rev-vdW-DF2 gives the reaction Ru(CH2C(CH)CH2)(cymene)* → Ru(cymene)* + CH2C(CH)CH2* on Ru(0001) (cymene: p-cymene) (remark: this method missed its lab check) an activation barrier relative to the adsorbed reactant of 0.38 eV.
rev-vdW-DF2 gives the reaction Mo(CH2CHCH2)Cp(CO)2* → Mo(cyclo[CCHCHCHCH])(CH2CHCH2)(CO)2* + H* on Mo(110) precovered with 1.1 (Cp) per nm² (1.75 nm² cell) (remark: this method missed its lab check on clean surfaces' barriers; it may split as it lands) an activation barrier relative to the adsorbed reactant of 0.83 eV.